DFT results

Task: estimate the hybrid DFT (HSE06) result for the (10-10) surface of MnSe (P63mc) (7.2 Å film) (remark: not the ground state).
Answer: electron affinity (EA) 3.31 eV

Task: estimate the r2SCAN+rVV10+SOC result for CaLa<sub>2</sub>Pd (Pnma).
Answer: theoretical band-gap energy 0.00 eV

Task: estimate the DFT (PBEsol) result for Mg substituting for V in V2AlC MAX phase (P63/mmc) (1 in 16).
Answer: energy of substitution 2.17 eV

Task: estimate the MACE-MPA-0+D3(BJ) (machine-learned potential) result for Rb<sub>2</sub>ReCl<sub>6</sub>(111) (Fm-3m) (thickness t = 5.7 Å) (remark: not the ground state).
Answer: γ<sub>surf</sub> 0.18 J/m²

Task: estimate the hybrid DFT (HSE06) result for the point defect Ag<sub>Pd</sub> (site 4 of 7) in Pt<sub>5</sub>Pd<sub>7</sub> (Cm) (1 out of 21).
Answer: energy of substitution 0.08 eV

Q: What does hybrid DFT (HSE06) give for the point defect Ni<sub>Ti</sub> (6-fold site) in 413 MAX phase Ti<sub>4</sub>AlN<sub>3</sub> (4.17% Ni substitution)?
A: The theoretical highest occupied to lowest unoccupied eigenvalue gap is 0.000 eV.

Q: What does DFT (PBEsol) give for the neutral point defect Ca<sub>Sn</sub> in CaLaAuSn (F-43m) (32 atoms per supercell, pure elements as reference) (remark: doubtful)?
A: The defect formation energy is 1.83 eV.

Q: What does DFT (LDA) give for Fe<sub>2</sub>Co<sub>3</sub>Ga(10-10) (P-3m1) (thickness t = 3.4 Å)?
A: The work function φ is 4.35 eV.

Q: What does DFT (PBEsol) give for the point defect Co<sub>Mn</sub> in MnIr<sub>4</sub>Ga<sub>3</sub> (I4/mmm) (1 out of 4)?
A: The near-Fermi-level density of states (DOS, window half-width ≈ 0.4 eV) is 0.411 states/eV per atom, the spin polarisation near the Fermi level is 16.99 %, the net spin magnetization integrated over the cell is 15.68 Bohr magnetons and the maximum atom-resolved spin moment is 3.561 Bohr magnetons.

Q: What does DFT (r2SCAN) give for the neutral point defect V<sub>Th</sub> in ThPdPb (F-43m) (periodic cell with 24 atoms)?
A: The average outward movement of the atoms coordinating the defect site is 0.112 angstrom and the maximum host-atom displacement is 0.143 angstrom.

Q: What does rev-vdW-DF2 give for the neutral point defect S<sub>i</sub> in Pt<sub>4</sub>S<sub>5</sub>Te<sub>3</sub> (Pm) (24 atoms per supercell, pure elements as reference) (remark: doubtful: it includes the strain energy of another functional's geometry)?
A: The defect formation energy is 1.20 eV.

Q: What does DFT (r2SCAN) give for HfRuSi (Pnma)?
A: The unit-cell edge length a is 6.406 angstrom, the lattice parameter b is 4.060 angstrom, the unit cell dimension c is 7.267 angstrom, the ρ<sub>calc</sub> is 10.81 g/cc, the mean nearest-neighbour (NN) spacing is 2.551 angstrom and the shortest interatomic distance is 2.424 angstrom.

Q: What does DFT (LDA) give for a neutral Br vacancy (site 1 of 2) in Cs2AsBr5 (I4mm) (32-atom cell)?
A: The net spin magnetization integrated over the cell is 1 Bohr magnetons and the maximum atom-resolved spin moment is 0.876 Bohr magnetons.

Q: What does DFT (LDA) give for NaLiFe<sub>2</sub>P<sub>2</sub> (P4mm)?
A: The near-Fermi-level density of states (DOS, window half-width ≈ 0.4 eV) is 0.523 states/eV per atom.

Task: estimate the OFR2 result for the point defect Au<sub>Ag</sub> (5-fold site) in La<sub>2</sub>Ag<sub>3</sub>InAl<sub>4</sub> (P-4m2) (1 out of 12) (remark: doubtful: it includes the strain energy of another functional's geometry).
Answer: energy of substitution -1.17 eV

Task: estimate the v2-sregTM result for AgCuZnGeTe<sub>4</sub> (I-4).
Answer: near-Fermi-level density of states (DOS, window half-width ≈ 0.4 eV) 0.158 states/eV per atom